Calculated properties

Q: What does r2SCAN give for Sr2N2Cl [C2/c]?
A: The min. N–1NN distance is 1.314 Å and the maximum first-shell N–neighbour separation r_max is 1.314 Å.

Task: estimate the r2SCAN result for Ga3GeCN3 [Pm].
Answer: min. N–1NN distance 1.903 Å and maximum first-shell N–neighbour separation r_max 1.981 Å

Task: estimate the r²SCAN+rVV10 result for AlBN2 [Pm].
Answer: min. N–1NN distance 1.370 Å and maximum first-shell N–neighbour separation r_max 1.608 Å

Task: estimate the HSE06 result for GaScIn2N4 [Cm].
Answer: min. N–1NN distance 2.149 Å and maximum first-shell N–neighbour separation r_max 2.378 Å

Q: What does r2SCAN give for ScAl3N4 [Pm]?
A: The min. N–1NN distance is 1.845 Å and the maximum first-shell N–neighbour separation r_max is 2.145 Å.

Task: estimate the r2SCAN result for GaAlB2N4 [Pm].
Answer: min. N–1NN distance 1.543 Å and maximum first-shell N–neighbour separation r_max 1.684 Å

Task: estimate the HSE06 result for FeCuC5N6O [I4mm] ((001) plane strained biaxially by +1.2%) (remark: doubtful: two programs disagree under PBEsol).
Answer: min. N–1NN distance 1.112 Å

Task: estimate the r2SCAN result for Sr6AsN [C2/m].
Answer: min. N–1NN distance 2.660 Å and maximum first-shell N–neighbour separation r_max 2.672 Å

Q: What does r2SCAN give for HfNb2N [P4/nmm] ((001) plane strained biaxially by +3%) (remark: doubtful)?
A: The min. N–1NN distance is 2.129 Å.

Task: estimate the r2SCAN result for GeSiN2O [Cm].
Answer: min. N–1NN distance 1.733 Å and maximum first-shell N–neighbour separation r_max 1.841 Å

Q: What does r2SCAN give for YScAl2N4 [P2/m]?
A: The min. N–1NN distance is 2.090 Å and the maximum first-shell N–neighbour separation r_max is 2.310 Å.